Computed values

r2SCAN meta-GGA predicts that CuAuTiHf (P4mm) has a unit-cell edge length a of 3.302 Å and a c-axis length of 6.135 Å.
r2SCAN meta-GGA predicts that the (100) surface of AlNi2Pt6 (C2/m) (slab thickness = 8.1 Å) has a density of states within about 0.2 eV of the Fermi energy of 0.735 states/eV per atom, a spin polarization near the Fermi level of -39.68 % and a largest single-site spin moment (m_max) of 1.178 μB.
PET-MAD-S 1.6 (machine-learned potential) gives Cl substituting for C (site 1 of 2) in graphite (C) (P63/mmc) (1 in 48) (remark: doubtful: it includes the strain energy of another functional's geometry) a substitution energy E_sub of 9.2 eV.
vdW-DF-cx gives a nanosheet of Sn2MnO2Cl2 (C2/m) (2L) (remark: not the ground state) an IP of 4.8 eV.
rVV10 gives Te2SeO7 (Pmn21) a lowest ω_opt(Γ) (< 0 if imaginary) of 52.13 cm^-1.
SevenNet-0 (machine-learned potential) gives Zn4P2BrCl (I-4) a cell volume per atom of 24 Å^3/atom.
DFT (PBEsol) gives the (11-20) surface of PbGeTeO6 (P312) (5.1 Å film) an IP of 6.7 eV.
r2SCAN meta-GGA gives a (10-10)-cut slab of RhAgRb2Cl6 (roughly 12 angstroms thick, using the ordered phase's crystallographic axes, outermost rubidium atoms replaced by potassium) a conduction band minimum below the vacuum level of 3.6 eV.
DFT (PBEsol) predicts that RbScTe2 (P63/mmc) has an effective mass of electrons of 0.59 m_e.
HISS predicts that the (11-20) surface of Ir2BiO6 (P-31m) (7.9 Å film) (remark: not the ground state) has a magnetic moment of 0.3 μ_B/atom.
r2SCAN+SOC gives the (11-20) surface of LiSnS2 (R-3m) (9.4 Å film) (remark: doubtful: it includes the strain energy of another functional's geometry) a surface formation energy of 0.1 J/m².
SG4 predicts that a neutral Cs interstitial in Cs2Cd2AsBi (P4mm) (24-atom cell, from the pure elements) (remark: doubtful: it includes the strain energy of another functional's geometry) has a formation energy of 1.4 eV.
r2SCAN meta-GGA gives the (101) surface of Al2Ru (I4/mmm) (slab thickness = 11.7 Å) a nearest-neighbor distance averaged over all atoms of 2.542 Å, an extent of the slab's atomic coordinates along the surface normal of 10.61 Å and a smallest interatomic separation of 2.511 Å.
HSE06 hybrid DFT gives Ir5Sc2B4 (Fmmm) a density of states within about 0.4 eV of the Fermi energy of 0.226 states/eV per atom.
DFT (PBEsol) gives the (100) surface of SnCd2GeAs4 (I-4) (slab thickness = 15.1 Å) an IP of 4.7 eV.
HSE12s predicts that Zn8LaCa3 (P3) has a density of states within about 0.4 eV of the Fermi energy of 0.411 states/eV per atom.
DFT-LDA predicts that As substituting for Si in HfPtSi (Pnma) (1 in 8) (remark: doubtful: it includes the strain energy of another functional's geometry) has a substitution energy E_sub of 0.8 eV.
LAK predicts that the (110) surface of Ge3Si (P2_1/m) (film thickness: 10.1 Å, termination: H) has a calculated minimum direct energy gap of 1.925 eV.
DFT (PBEsol) predicts that the (010) surface of ZnSr2GeN (P2_1/m) (slab thickness = 3.8 Å) has a calculated band gap of 0.5 eV.
DFT-LDA gives the (10-11) surface of Ta3C2 (R-3c) (slab thickness = 9.0 Å) (remark: doubtful: it includes the strain energy of another functional's geometry) a surface formation energy of 3.9 J/m².
WC predicts that A15 GaNb3 has a density of states within about 0.4 eV of the Fermi energy of 1.275 states/eV per atom.
DFT (PBEsol) gives the (100) surface of GaAu2BaSi (P4/nmm) (slab thickness = 4.5 Å) (remark: doubtful) a work function φ of 3.0 eV.
r2SCAN+rVV10 predicts that TiZr2HfO8 (P-42m) has a calculated largest eigenvalue gap in the neighborhood of the Fermi level of 3.813 eV and a calculated ε(lowest unoccupied) − ε(highest occupied) of 3.813 eV.
r2SCAN meta-GGA gives the (100) surface of Co3Fe5 (I4/mmm) (slab thickness = 4.0 Å) (remark: doubtful) a spin polarization near the Fermi level of -47.15 %.